{"formula": "polar orthorhombic (Pca21) HfO2 with Ce on 12.5% of the cation sites", "case": "(111) film at 0% biaxial strain, one quasi-random Hf28Ce4O64 cell, uniform polarization reversal with the polar and spacer layers swapping roles", "xc": "LDA", "remark": "not checked against measurements", "energy of the polarization-reversed state with respect to the starting state, for a fixed dopant arrangement [meV per formula unit]": 6.1, "spontaneous polarization Ps (half the switched charge along c) [μC cm⁻²]": 50.4}
{"formula": "polar orthorhombic (Pca21) Hf₀.₅Zr₀.₅O₂ with Ga on 3.12% of the cation sites and P on 3.12% of the cation sites", "case": "stress-free cell, one SQS of composition Hf₁₅Zr₁₅GaPO₆₄, uniform +P to -P reversal, polar ↔ spacer layers", "xc": "r2SCAN+rVV10", "remark": "not checked against measurements", "energy of the polarization-reversed state with respect to the starting state, for a fixed dopant arrangement [meV per formula unit]": -9.1, "spontaneous polarization Ps (half the switched charge along c) [μC cm⁻²]": 44.0}